* rutile TiO2 with 1 Sr for Ti and 2 interstitial H in 16 formula units, lowest arrangement found, stress-free, space group P1: DD-PBE0 on r²SCAN+rVV10 geometries (remark: not checked against measurements; the rutile cell can't hold a distortion that may lower it) theoretical band gap 3.3 eV
* La,Ga-codoped m-Hf₀.₅Zr₀.₅O₂ (P21/c), 3.12% La and 3.12% Ga per cation site, compensating V_O on 1.56% of O sites, stress-free, one quasi-random Hf15Zr15LaGaO63 cell: HSE06 on r²SCAN+rVV10 geometries (remark: not checked against measurements) theoretical band gap (counting any defect levels) 5.0 eV
* magnesium-doped Hf₀.₅Zr₀.₅O₂, antipolar orthorhombic phase (Pbca), 9.38% of cation sites doped, 4.69% of oxygen sites vacant as compensation, stress-free, one quasi-random Zr15Hf14Mg3O61 cell: DFT-PBEsol (remark: not checked against measurements) theoretical band gap (counting any defect levels) 3.6 eV
* Lu/Ta co-substituted Pca2₁ HfO₂ (Lu on 12.5% of cation sites, Ta on 12.5% of cation sites), stress-free, one quasi-random Hf24Lu4Ta4O64 cell: DFT (LDA) (remark: not checked against measurements) theoretical band gap (counting any defect levels) 3.5 eV
* 180° domain wall on the (100) plane of Pca2_1 ZrO₂, with the tetragonal pattern kept and the polar layers shifted by half a cell, at +1% biaxial strain across the polar axis: r²SCAN+rVV10 (remark: not checked against measurements) theoretical band gap (of a single domain, on the supercell's k-mesh) 4.4 eV, theoretical band gap (with the walls, on the supercell's k-mesh) 4.4 eV, valence band edge relative to a single domain's -0.02 eV, conduction band edge relative to a single domain's -0.02 eV
* wurtzite GaN co-doped with Be on 8.33% of cation sites and O on 8.33% of anion sites, stress-free, one quasi-random Ga44Be4N44O4 cell: DFT-PBEsol (remark: the same calculation in HSE06 missed its lab check) theoretical band gap (counting any defect levels) 2.0 eV
* a bilayer of WSSe (S-W-Se from the bottom) on MoSSe (S-Mo-Se from the bottom) in AbA CbC stacking, sites lettered from the bottom, anions in capitals, strained to a common lattice: rev-vdW-DF2 with spin-orbit coupling (remark: not checked against measurements) theoretical band gap 1.0 eV
* ZrO₂ in the monoclinic P21/c structure, Ge content 6.25% of cation sites, uncompensated oxygen-vacancy content 1.56% of oxygen sites, stress-free, one quasi-random Zr30Ge2O63 cell: DFT-HSE06 (remark: not checked against measurements) theoretical band gap (counting any defect levels) 3.6 eV
* P21/c Hf₀.₅Zr₀.₅O₂ with 6.25% of the cations replaced by Zn, charge-balanced by O vacancies at 3.12% site concentration, stress-free, one quasi-random Hf15Zr15Zn2O62 cell: HSE06 on r²SCAN+rVV10 geometries (remark: not checked against measurements) theoretical band gap (counting any defect levels) 5.1 eV
* Ruddlesden-Popper Sr3Ti2O7, (001) film at +0.5% biaxial strain, space group I4/mmm: DFT (LDA) (remark: not checked against measurements) theoretical band gap 1.9 eV
* Al/Ta co-substituted Pca2₁ ZrO₂ (Al on 3.12% of cation sites, Ta on 3.12% of cation sites), stress-free, one quasi-random Zr30AlTaO64 cell: DFT-r2SCAN (remark: not checked against measurements) theoretical band gap (counting any defect levels) 4.1 eV
* o-HfO₂ (Pca2₁, polar), (111) film at -3% biaxial strain, lowest unconstrained path found for polarization reversal in 32 formula units: HSE06 on r²SCAN+rVV10 geometries theoretical band gap (at the transition state) 6.2 eV
* Gd/Nb co-substituted Pca2₁ ZrO₂ (Gd on 6.25% of cation sites, Nb on 6.25% of cation sites), stress-free, one quasi-random Zr28Gd2Nb2O64 cell, lowest unconstrained path found for polarization reversal in 32 formula units: HSE06 on r²SCAN+rVV10 geometries (remark: 4f levels left out) theoretical band gap (at the transition state) 4.9 eV
* Zn/Ta co-substituted wurtzite GaN with cation-site fractions of 4.17% Zn and 2.08% Ta, stress-free, one quasi-random Ga45Zn2TaN48 cell: HSE06 on r²SCAN+rVV10 geometries (remark: this method missed its lab check) theoretical band gap (counting any defect levels) 3.0 eV
* non-polar orthorhombic (Pbcn) HfO2 with Zr on 25% of the cation sites, stress-free, one quasi-random Hf24Zr8O64 cell: DFT-r2SCAN theoretical band gap (counting any defect levels) 5.2 eV
* I₇Ta₃ in Cmce: RPBE//rev-vdW-DF2 (remark: on a k-mesh that can miss the band edges) theoretical band gap 0.9 eV
* Al-doped tetragonal (P42/nmc) Hf₀.₅Zr₀.₅O₂ with Al on 6.25% of cation sites and compensating vacancies on 1.56% of O sites, clamped to the polar phase's (001) plane at 0% biaxial strain, in its own lowest orientation, one quasi-random Hf15Zr15Al2O63 cell: HSE06 on r²SCAN+rVV10 geometries (remark: not checked against measurements; the tetragonal cell is distorted, and is tetragonal only on average) theoretical band gap (counting any defect levels) 5.6 eV
* perovskite CaTiO3, (001) film clamped to the lattice of SrMoO3, space group Pmn21: DFT-PBEsol (remark: not checked against measurements) theoretical band gap 2.9 eV
* perovskite compound BaSnO₃, (001) film at +2% biaxial strain, space group P4/mmm: r²SCAN+rVV10 (remark: not checked against measurements) theoretical band gap 1.2 eV
* P21/c ZrO₂ with 3.12% of the cations replaced by Zn, charge-balanced by O vacancies at 1.56% site concentration, stress-free, one quasi-random Zr31ZnO63 cell: HSE06 on r²SCAN+rVV10 geometries (remark: not checked against measurements) theoretical band gap (counting any defect levels) 5.2 eV
* lutetium-doped wurtzite Al₀.₆₇Sc₀.₃₃N (2.08% of cation sites), stress-free, one quasi-random Al31Sc16LuN48 cell: DFT-HSE06 (remark: this method missed its lab check) theoretical band gap (counting any defect levels) 4.6 eV
* TiO₂ (rutile), (101) film at -1% biaxial strain, space group P21/c: HSE06 on r²SCAN+rVV10 geometries (remark: not checked against measurements) theoretical band gap 3.4 eV
* polar o-Hf₀.₅Zr₀.₅O₂ co-doped with cation-site La (6.25%) and anion-site F (3.12%), stress-free, one quasi-random Hf15Zr15La2O62F2 cell: DFT (LDA) (remark: not checked against measurements) theoretical band gap (counting any defect levels) 4.0 eV
* barium-doped ZrO₂, antipolar orthorhombic phase (Pbca), 3.12% of cation sites doped, 1.56% of oxygen sites vacant as compensation, clamped to the polar phase's (111) plane at +2% biaxial strain, in its own lowest orientation, one quasi-random Zr31BaO63 cell: HSE06 on r²SCAN+rVV10 geometries (remark: not checked against measurements) theoretical band gap (counting any defect levels) 5.2 eV
* hexagonal KTaO₃ with 4H stacking, stress-free, space group P21: HSE06 on r²SCAN+rVV10 geometries (remark: not checked against measurements; the 4H hexagonal cell's phonons weren't tested) theoretical band gap 4.0 eV
* rutile TiO2 with 2 Y for Ti and 1 O vacancy in 8 formula units, lowest arrangement found, (001) film at 0% biaxial strain, space group Imm2: DD-PBE0 on r²SCAN+rVV10 geometries (remark: not checked against measurements) theoretical band gap 4.3 eV
* lanthanum-doped Hf₀.₅Zr₀.₅O₂, antipolar orthorhombic phase (Pbca), 6.25% of cation sites doped, 1.56% of oxygen sites vacant as compensation, clamped to the polar phase's (111) plane at -1% biaxial strain, in its own lowest orientation, one quasi-random Hf15Zr15La2O63 cell: HSE06 on r²SCAN+rVV10 geometries (remark: not checked against measurements) theoretical band gap (counting any defect levels) 5.1 eV
* samarium-doped HfO₂, antipolar orthorhombic phase (Pbca), 12.5% of cation sites doped, 3.12% of oxygen sites vacant as compensation, stress-free, one quasi-random Hf28Sm4O62 cell: DFT-r2SCAN (remark: not checked against measurements; 4f levels left out) theoretical band gap (counting any defect levels) 4.6 eV
* wurtzite Zn0.67Mg0.33O with uncompensated vacancies on 6.25% of the O sites, stress-free, one quasi-random Zn32Mg16O45 cell, lowest unconstrained path found for polarization reversal in 48 formula units: HSE06 on r²SCAN+rVV10 geometries theoretical band gap (at the transition state) 3.4 eV
* La-doped tetragonal (P42/nmc) HfO₂ with La on 6.25% of cation sites and compensating vacancies on 1.56% of O sites, clamped to the polar phase's (001) plane at -2% biaxial strain, in its own lowest orientation, one quasi-random Hf30La2O63 cell: r²SCAN+rVV10 (remark: not checked against measurements; the tetragonal cell is distorted, and is tetragonal only on average) theoretical band gap (counting any defect levels) 4.7 eV
* planar-constrained hexagonal h-Ga₀.₇₅Sc₀.₂₅N with 2.08% of the cations replaced by Lu, stress-free, one quasi-random Ga35Sc12LuN48 cell: DFT-PBEsol (remark: the same calculation in HSE06 missed its lab check) theoretical band gap (counting any defect levels) 1.5 eV
* wurtzite AlN co-doped with Hf on 4.17% of cation sites and C on 4.17% of anion sites, stress-free, one quasi-random Al46Hf2C2N46 cell, lowest unconstrained path found for polarization reversal in 48 formula units: HSE06 on r²SCAN+rVV10 geometries theoretical band gap (at the transition state) 4.6 eV